crystal	space group	case	theory	remark	result
Li3NbO4	I-43m	p-type conduction	r²SCAN with spin–orbit coupling	The holes are so heavy that they may hop rather than move in bands, which the calculation assumes	S (300 K, doping 1e+18 cm⁻³) 828 μV/K; S (300 K, doping 1e+19 cm⁻³) 630 μV/K; S (300 K, doping 1e+20 cm⁻³) 432 μV/K; S (300 K, doping 1e+21 cm⁻³) 238 μV/K
ScGe	Cmcm	-	r2SCAN	-	plasma frequency 4.0 eV; root mean square electron velocity on the Fermi surface 0.50 ×10⁶ m/s; spin-summed density of states at the Fermi energy 0.47 per eV per atom; dimensionless electron–phonon coupling (EPC) strength λ 0.27; electron–phonon transport coupling constant λ_tr 0.31; phonon energy at 50% of the integrated transport EPC strength λ_tr 22 meV